Simulation summary

Formula & Space group & System & Theory & Result \\
\hline
mercury indium sulfide Hg5In2S8 & No. 5 & - & HSE06 & theoretical E_gap 1.18 eV \\
intermetallic CaGa2 & No. 194 & - & PBEsol & volume per atom 20.4 Å³/atom \\
Sc4CoRu3 & I4/mmm & (001) surface & r²SCAN & specific surface energy 2.04 J m⁻² \\
Ag2GeTe4Zn & No. 121 & - & r²SCAN & bulk modulus B_0 46 GPa \\
Ca2ZrTiGe2O10 & P-1 & - & the study of doping limits (r²SCAN, against HSE06's band edges) & n-type pinning energy below the CBM 0.68 eV; E_pin(p-type) − E_VBM 1.68 eV \\
CuMg2GaS4 & I-42m & - & r²SCAN & ΔE_f -1.16 eV per atom \\
intermetallic UCoGa & No. 189 & - & r²SCAN & majority-minus-minority spin polarisation of the current -68 %; lowest plasma frequency ω_p along any direction 2.13 eV; largest principal value of the plasma frequency tensor 3.22 eV; ρλ product 22.9 10⁻¹⁶ Ω m²; minimum ρλ over the transport axes 14.8 10⁻¹⁶ Ω m²; resistivity × electron MFP, worst axis 31.6 10⁻¹⁶ Ω m² \\
liberite (BeLi2O4Si) & - & - & a calculation of effective masses (r²SCAN on HSE06's structure, without spin-orbit coupling) & splitting between the top two valence bands at the VBM 0.08 eV \\
H2Sr2Te & No. 139 & (105) surface plane & r²SCAN & specific surface energy 0.57 J m⁻² \\
intermetallic ZrGa3 & No. 221 & (111) surface plane & r²SCAN & specific surface energy 0.65 J m⁻² \\
cesium copper niobium sulfide Cs2CuNbS4 & No. 70 & - & r²SCAN & volume per atom 31.4 Å³/atom \\
CaGe(BO3)2 & R-3 & - & HSE06 & theoretical lowest direct bandgap 6.91 eV \\